Simulation summary

Q: What does LAK on r²SCAN geometries give for a Zn atom (bonded to 4 O; 3.03 Å from the defect) at an O vacancy holding one H (charge -1; as H on metal; the missing O was bonded to 1 In and 3 Zn; nearest metals Zn at 1.9 Å, Zn at 2.1 Å, Zn at 2.1 Å, In at 2.2 Å and Zn at 3.1 Å) in amorphous In-Zn oxide (In:Zn = 1:3) (remark: such values missed their lab check; a learned potential made the glass; it may ionize in a larger cell; metals trap two of the electrons, and in HSE06 such forms are almost never as stable as charge +1)?
A: The quadrupole coupling C_Q of ⁶⁷Zn is 38.4 MHz.

Q: What does LAK on r²SCAN geometries give for a Zn atom (bonded to 4 O at 1.91 to 2.03 Å) (the highest in coupling of 3 such) in amorphous In-Zn-O with In:Zn = 1:5 (sample 4, generated by quenching, no defect introduced) (remark: such values missed their lab check; a learned potential made the glass)?
A: The quadrupole coupling C_Q of ⁶⁷Zn is 26.4 MHz.